Simulation summary

CaCuAu4Al2 (R-3m) by r2SCAN -> shear modulus 29.8 GPa, Young's modulus 80.3 GPa, Poisson ratio 0.35, density 10.7 g/cm³, hydrostatic bulk modulus 79.9 GPa, universal anisotropy index 1.9
Mn2RhPd (Cmmm, no. 65) by r2SCAN -> volume 14 Å³ per atom